DFT results

ZrC(100) (Fm-3m) grown on TiSi₂(010) (Cmcm) by r2SCAN+rVV10 → work of separation (WoS) 2.38 J/m^2, shortest film–substrate distance 1.88 Å, contact potential difference Φ(ZrC) − Φ(TiSi₂) -0.13 eV
FeB(110) (Pnma) grown on ZrO₂(111) (P2₁/c) by r2SCAN+rVV10 → shortest film–substrate distance 1.86 Å, dipole potential step across the interface 0.30 eV
Ga₂O₃(10-11) (R-3c)/KLaTe₂(10-14) (R-3m) heterointerface by r2SCAN+rVV10 with HSE06 band edges → valence band offset ΔEv (positive if lower in KLaTe₂) -3.08 eV, conduction band offset ΔEc (positive if lower in KLaTe₂) -0.41 eV
Ni3Si on Si(001), with segregated Ge by r2SCAN with HSE06 band edges (remark: this method failed its lab check) → barrier height ΦBn 0.58 eV, barrier height ΦBp 0.54 eV
Ti₅Al₂C₃(0001) (R-3m) grown on Sr₃BiN(110) (Pm-3m) by r2SCAN+rVV10 → shortest film–substrate distance 2.92 Å, dipole potential step across the interface 3.10 eV
HfZrO₄(001) (P-1) [baddeleyite (001)] grown on SnO(001) (P4/nmm) by r2SCAN+rVV10 → work of separation (WoS) 0.78 J/m^2, shortest film–substrate distance 3.03 Å, dipole potential step across the interface 0.69 eV
Ca₅Si₃ on Si(110), with segregated In by r2SCAN with HSE06 band edges (remark: this method failed its lab check) → barrier height ΦBn 0.70 eV, barrier height ΦBp 0.42 eV
AlAs(100) (F-43m) grown on ZnSnAs₂(100) (I-42d), lattice match 3 by r2SCAN+rVV10 → shortest cross-interface distance d_min 2.42 Å
GaN channel with an a-Sm₀.₇B₀.₃O₁.₅ dielectric by r2SCAN with hybrid band edges (remark: a learned potential made the glass; this method failed a lab check: barrier for electrons; 4f levels left out) → conduction band discontinuity (Sm₀.₇B₀.₃O₁.₅ relative to GaN) 1.874 eV
ZrO₂(001) (P4₂/nmc) grown on Te(10-10) (P3₁21) by r2SCAN+rVV10 → work of separation (WoS) 0.34 J/m^2, shortest film–substrate distance 2.85 Å, dipole potential step across the interface 0.51 eV
Nb₃S₄(11-20) (P6₃/m) grown on Ta₂O₅(110) (C2/c) by r2SCAN+rVV10 → shortest film–substrate distance 2.14 Å, dipole potential step across the interface 0.72 eV
AlAs(110) (F-43m)/ScAlN₂(110) (Pmc2₁) [wurtzite (10-10)] heterointerface by r2SCAN+rVV10 with HSE06 band edges → valence band offset ΔEv (positive if lower in ScAlN₂) 1.48 eV, conduction band offset ΔEc (positive if lower in ScAlN₂) -0.75 eV
ZrC(100) (Fm-3m) grown on MoSi₂(001) (I4/mmm) by r2SCAN+rVV10 → work of separation (WoS) 3.95 J/m^2, shortest film–substrate distance 1.90 Å, contact potential difference Φ(ZrC) − Φ(MoSi₂) -0.72 eV
SrTl(110) (Pm-3m) deposited on CaSc₂O₄(001) (Pnma) by r2SCAN+rVV10 with HSE06 band edges (remark: this method failed a lab check: a barrier's change between two metals on one substrate) → barrier height ΦBn 1.11 eV, barrier height ΦBp 4.08 eV
crystalline Cr₃W/a-Al₂O₃ gate stack by r2SCAN (remark: a learned potential made the glass; this method failed its lab check) → effective work function of the metal on the dielectric 4.316 eV
4H-SiC channel with an a-Ta₀.₉Sn₀.₁O₂.₄₅ dielectric by r2SCAN with hybrid band edges (remark: a learned potential made the glass) → valence band discontinuity (hole barrier) 2.00 eV
Pm-3m BaSnO3(100) on P21/c As2Se3(010) by r2SCAN+rVV10 with HSE06 band edges → valence band offset ΔEv (positive if lower in As₂Se₃) -1.08 eV, conduction band offset ΔEc (positive if lower in As₂Se₃) -0.46 eV
In0.25Al0.6875Ga0.0625Sb/In0.625Ga0.375As0.4375Sb0.5625 on GaSb(001) by HSE06 + SOC → conduction band offset ΔEc (positive if lower in In₀.₂₅Al₀.₆₈₇₅Ga₀.₀₆₂₅Sb) -1.052 eV, valence band offset ΔEv (positive if lower in In₀.₆₂₅Ga₀.₃₇₅As₀.₄₃₇₅Sb₀.₅₆₂₅) -0.033 eV, computed band gap Eg of In₀.₂₅Al₀.₆₈₇₅Ga₀.₀₆₂₅Sb 1.232 eV, computed band gap Eg of In₀.₆₂₅Ga₀.₃₇₅As₀.₄₃₇₅Sb₀.₅₆₂₅ 0.147 eV
Ga₀.₀₆₂₅Al₀.₉₃₇₅N/Ga₀.₆₂₅Al₀.₃₇₅N grown on GaN(0001) by HSE06 + SOC → conduction band offset ΔEc (positive if lower in Ga0.0625Al0.9375N) -0.808 eV, computed band gap Eg of Ga0.0625Al0.9375N 4.930 eV, computed band gap Eg of Ga0.625Al0.375N 3.881 eV
Pb substituting for Ge or Si at the Si₀.₇₅Ge₀.₂₅/Si(110) heterointerface, 1.19·10¹⁴ at./cm² by HSE06 (remark: the alloy is an ordered stand-in) → total energy with the impurity replacing Si in the interior of Si minus that with it at the main interface site 0.02 eV, substitutional impurity energy in the second atomic plane of silicon, referenced to the principal interface site 0.01 eV, substitutional impurity energy in the first atomic plane of silicon, referenced to the principal interfacial site 0.00 eV, energy at the Si site in bulk Si₀.₇₅Ge₀.₂₅ relative to the main interface site 0.03 eV
Re(10-10) (P6₃/mmc) grown on SrMnO₃(111) (Pm-3m) by r2SCAN+rVV10 (remark: this method failed a lab check: work of separation) → work of separation (WoS) 2.96 J/m^2
Pb(001) on a Fe2P-type Pd₂Si(10−11) substrate by r2SCAN+rVV10 → interfacial cleavage energy 1.59 J/m^2, work of adhesion (capped at twice the metal surface energy) 0.93 J/m^2, equilibrium wetting angle θeq 0 degrees, interfacial separation 1.71 Å
Pnnm InS(010) on I4/mmm Cs2HgO2(101) by r2SCAN+rVV10 with HSE06 band edges → valence band offset ΔEv (positive if lower in Cs₂HgO₂) -0.77 eV, conduction band offset ΔEc (positive if lower in Cs₂HgO₂) -2.29 eV
As-doped CoSi₂/Si(001) interface, 7-fold model (As on Si site), 1.69·10¹⁴ at./cm² by HSE06 (remark: an idealized interface; the same calculation in r2SCAN failed its lab check) → electron Schottky barrier height shift, doped minus undoped -0.48 eV